Computed values

## SnPbSi4Ge6 (space group Cm), (010) surface, 18.3 Å film
PBEsol results
surface energy per unit area: 1.1 J m-2